DFT results

Task: estimate the r2SCAN result for monoclinic Ca₃Ag₂AsP₃ (space group Cm).
Answer: enthalpy of formation -0.79 eV per atom